With DFT (r2SCAN), we obtain for Ti2SnPb3O9 in Pm, monoclinic a volume per atom of 13.1 Å^3/atom.
With DFT (r2SCAN), we obtain for AlInCu2Se4 in Aem2, orthorhombic a reflectivity R(λ = 589 nm) of 25.51 %, a refractive index at a wavelength of 589 nm of 2.741, an imaginary part of the refractive index at 589 nm of 0.851, a refractive index at a wavelength of 193 nm of 2.422 and an imaginary part of the refractive index at 193 nm of 1.958.
Calculations on Ni12In3Sn in P4/mmm with SevenNet-l3i5 (machine-learned potential) yield a Hill shear modulus of 55.20 GPa, a polycrystalline Young's modulus (Hill) of 148.2 GPa, an elastic stiffness constant C11 of 204.3 GPa, an elastic stiffness constant C12 of 132.5 GPa, an elastic stiffness constant C13 of 133.5 GPa and an elastic stiffness constant C33 of 204.6 GPa.
With DFT-PBEsol, we obtain for AgAuC4P4 in P2/c, monoclinic a volume per atom of 22.9 Å^3/atom.
Calculations on RbAsF4 in C2 with DFT (LDA) (remark: doubtful: it includes the strain energy of another functional's geometry) yield a formation energy of -2.58 eV per atom.
Calculations on GaLiCl4 in I-4, tetragonal with GW (G0W0 from r²SCAN) yield a calculated lowest direct bandgap of 8.033 eV.
With PBEsol+DMFT, we obtain for Ni7Cu5 in P3m1, trigonal a largest lasting magnetic moment of any d shell in the paramagnetic regime of 0.326 μB, an instantaneous d-shell moment (maximum over sites) of 1.036 μB and a quasiparticle mass renormalization of 2.177.
With rev-vdW-DF2, we obtain for CdPb2Br6 in P-31m, trigonal (uniaxially strained by -1.5% along [11-20]) a calculated Eg of 2.72 eV.